Task: estimate the DFT (r2SCAN) result for substitutional beryllium in diamond cubic elemental silicon [Fd-3m, no. 227] (in the q = -2 charge state).
Answer: displacement of Be from the lattice site 0.00 Å